CoSnSb (Pmn21) / HSE / max. abs. magnetic moment per Co atom (within atomic spheres): 1.34 Bohr magnetons
HgMnO₃ (P1̄) / HSE / max. abs. magnetic moment per Mn atom (within atomic spheres): 2.63 Bohr magnetons
Cs₆NbP₄ (P6₃mc) / HSE / max. abs. magnetic moment per P atom (within atomic spheres): 0.17 Bohr magnetons / max. abs. magnetic moment per Nb atom (within atomic spheres): 0.11 Bohr magnetons
Sr₅Bi₂ (C2/c) / HSE / max. abs. magnetic moment per Sr atom (within atomic spheres): 0.10 Bohr magnetons
Mn₂FeSbO₆ (P2₁/c) / HSE / max. abs. magnetic moment per Mn atom (within atomic spheres): 4.21 Bohr magnetons / max. abs. magnetic moment per Fe atom (within atomic spheres): 4.05 Bohr magnetons / max. abs. magnetic moment per O atom (within atomic spheres): 0.12 Bohr magnetons
TmCrO4 (I4122) / HSE (remark: 4f moments left out) / max. abs. magnetic moment per Cr atom (within atomic spheres): 0.79 Bohr magnetons
Ni₃Rh₃Se₈ (R3̄m) / HSE / max. abs. magnetic moment per Ni atom (within atomic spheres): 1.25 Bohr magnetons
EuUO3 (Pnma) / HSE / max. abs. magnetic moment per Eu atom (within atomic spheres): 6.73 Bohr magnetons / max. abs. magnetic moment per U atom (within atomic spheres): 1.69 Bohr magnetons